First-principles data

Q: What does MACE-MPA-0 (machine-learned potential) give for Pb2ZrTiO6 (Pmm2)?
A: The volume is 14.7 Å³/atom.

Task: estimate the SevenNet-l3i5 (machine-learned potential) result for orthorhombic ScInAl2N4 (Imma, no. 74) (Imma order with 46% unlike pairs).
Answer: volume 10.3 Å³/atom

Task: estimate the DFT (PBEsol) result for trigonal RuIr (P3m1, no. 156).
Answer: volume 13.7 Å³/atom

Q: What does DFT-LDA give for monoclinic Os2P2NF (Pc, no. 7)?
A: The volume is 12.6 Å³/atom.